Simulation summary

crystal  theory  height of Pd above the clean surface's top atoms [Å]  displacement of Pd from the lattice site [Å]  distance from Pd to the nearest Ru [Å]  Bader charge of Pd [e]  largest displacement of a host atom [Å]
Pd in place of one Ru atom 0.7 Å below the Ru(10-10) surface  rev-vdW-DF2  -0.56  0.13  2.66  -0.29  0.07